DFT results

## Cd2FeSbO6 (P21/c), (11-3) surface
DFT-r2SCAN results
E_surf: 1.20 J/m2